DFT results

With HSE06, we obtain for AgI3 (R-3m, #166) a computed VBM–CBM gap of 0.7 eV. Calculations on Bi2CaCl2 (R-3m, #166) with r²SCAN+rVV10 yield a computed VBM–CBM gap of 0.8 eV. With HSE06, we obtain for copper chromium diselenide (R3m, #160) a computed VBM–CBM gap of 0.9 eV. Calculations on matlockite-type strontium fluorochloride (P4/nmm, #129) with TASK yield a computed VBM–CBM gap of 8.0 eV.